Simulation summary

Calculations on the (001) surface of Ni2RuZnGa2 in Amm2 with BEEF-vdW, on RPBE's structures yield an energy of adsorption Ead of hydrogen at the BEEF-vdW level of -0.29 eV, a ΔE_CH3* (BEEF-vdW) of 0.79 eV and a hydrogen adsorption energy minus CH3 adsorption energy calculated with the BEEF-vdW functional of -1.08 eV. With BEEF-vdW, on RPBE's structures, we obtain for the (110) surface plane of tetragonal titanium phosphide (TiP2) in No. 140 an energy of adsorption Ead of hydrogen at the BEEF-vdW level of -0.01 eV, a ΔE_OH* (BEEF-vdW) of -0.59 eV and a hydrogen adsorption energy minus OH adsorption energy calculated with the BEEF-vdW functional of 0.58 eV.